Simulation summary

| Compound | Space group | System | Functional | Remark | Surface formation energy [J m-2] | measured |
|---|---|---|---|---|---|---|
| cupric oxide(101) slab | P4_2/mmc | film 10.1 angstroms in thickness | optB86b-vdW | doubtful: it includes the strain energy of another functional's geometry | 0.89 | - |
| α-cristobalite silica(100) slab | - | film 10.2 angstroms in thickness | MACE-MPA-0 (machine-learned potential) | - | 1.79 | SiO2 (amorphous): mean surface energy = 0.27 J/m² (surface enthalpy) |
| calcium magnesium silicide(001) slab | Pnma | film 4.1 angstroms in thickness | DFT-PBEsol | - | 0.83 | - |
| monoclinic indium germanate(110) slab | - | film 5.3 angstroms in thickness | DFT-PBE | - | 0.80 | - |